Simulation summary

r²SCAN run on ordered InGa0.5Al0.5S3 (R3) finished: heat of formation = -0.8 eV atom⁻¹
PET-OMAD-S (machine-learned potential) run on Ag2CuIn (Pmn2_1) finished: heat of formation = 0.0 eV atom⁻¹
r²SCAN run on PdPtNi2Si4 (Pm) finished: heat of formation = -0.5 eV atom⁻¹
PBE+U run on LiFeSi2O6 (C2/c) finished: heat of formation = -2.8 eV atom⁻¹
PBE+D3(BJ) run on WVS4 (P-6m2) finished: heat of formation = -1.0 eV atom⁻¹
DFT-LDA run on Mg3GeO4 (Cm) finished: heat of formation = -2.3 eV atom⁻¹
rev-vdW-DF2 run on MgSnO2 (Pm) finished: heat of formation = -1.9 eV atom⁻¹
GGA-PBEsol run on HfZr3O8 (P-4m2) (remark: doubtful: it includes the strain energy of another functional's geometry) finished: heat of formation = -3.5 eV atom⁻¹